Y3Ni2Si4 (C2/m) by r2SCAN → 400–700 nm absorption cross section per volume of a sphere in water in the small-particle limit 15 μm²/μm³, 700–1350 nm absorption cross section per volume of a sphere in water in the small-particle limit 6.2 μm²/μm³